Calculated properties

- rhodium thermal ALD on Rh(111), metal precursor dicarbonyl(cyclopentadienyl)rhodium(I), co-reactant H2O, doses: 10 Pa for 2 s then 100 Pa for 10 s, with 5 s purges: a mean-field microkinetic model on rev-vdW-DF2 (worse than guessing on published processes) (remark: this model missed its lab check; the model has no sink for the precursor's carbon, so any that stays limits growth; no growth of Rh, with solid C favoured; that may be false, as this functional puts deposition too far uphill) net number of Rh atoms deposited per unit area per cycle at 200 °C 0.00 atoms/nm², net number of Rh atoms deposited per unit area per cycle at 300 °C 0.00 atoms/nm²